Computed values

We ran PET-OMat-S (machine-learned potential) on K2FeO4 (space group #63) and found that its bulk modulus is 26 GPa.

We ran GFN1-xTB (tight binding) on Pb3CdSeTe3 (space group #8) and found that its bulk modulus is 72 GPa.

When WRhCoCu (space group F-43m) is calculated with r2SCAN (remark: doubtful: the cell is unstable against strain in DFT), the bulk modulus is 246 GPa.

When Sc2Rh4ZnGe (space group R-3m) is calculated with r2SCAN, the bulk modulus is 180 GPa.

When CaSmPd2As2 (space group P-3m1) is calculated with PET-OMat-S (machine-learned potential), the bulk modulus is 77 GPa.

When Al3B3As4Sb2 (space group P3m1) is calculated with MACE-MPA-0 (machine-learned potential), the bulk modulus is 73 GPa.

We ran rVV10 on WSTe (space group #10) and found that its bulk modulus is 47 GPa.

When CoNi3Se4 (space group #215) is calculated with MACE-MPA-0 (machine-learned potential), the bulk modulus is 39 GPa.

We ran PBEsol+D3(BJ) on TiO2 (space group #227) and found that its bulk modulus is 98 GPa. Experiment gives TiO2 (rutile, P42/mnm) a bulk modulus of 206 GPa.

We ran MACE-MPA-0 (machine-learned potential) on Ca2MoAgO6 (space group #12) and found that its bulk modulus is 82 GPa.

We ran PBEsol on LaCo2Zn2 (space group #139) (using the LaPt2Zn2 cell parameters) and found that its bulk modulus is 33 GPa.

When TaPd6Al (space group #123) is calculated with PET-OMat-S (machine-learned potential), the bulk modulus is 171 GPa.

When rhombohedral NiLa2MnO6 (space group #148) is calculated with PBEsol, the bulk modulus is 186 GPa.

We ran r2SCAN on ZrAu3S4 (space group #215) and found that its bulk modulus is 28 GPa.

We ran PET-OMat-S (machine-learned potential) on MnCoAl4O8 (space group #216) (remark: not the ground state) and found that its bulk modulus is 184 GPa.

When Zr2PtS6 (space group #164) is calculated with rev-vdW-DF2, the bulk modulus is 42 GPa.

We ran PBEsol on VMnIrCo (space group #47) and found that its bulk modulus is 263 GPa.

We ran PBEsol on PtRu (space group #166) and found that its bulk modulus is 320 GPa.

We ran MACE-MPA-0 (machine-learned potential) on ordered TiV2Mo0.5W0.5C2 (space group #8) and found that its bulk modulus is 235 GPa.

We ran PET-OMat-S (machine-learned potential) on FeCu7 (space group I4/mmm) and found that its bulk modulus is 141 GPa.

We ran PBEsol on Li2ThN2 (space group #164) and found that its bulk modulus is 120 GPa.

When CoIr4Fe3 (space group #139) is calculated with MACE-MPA-0 (machine-learned potential), the bulk modulus is 221 GPa.

When Mo4Ag (space group I4/m) is calculated with PBEsol, the bulk modulus is 235 GPa.

We ran PBEsol on Li2CaGeSe4 (space group #121) and found that its bulk modulus is 37 GPa.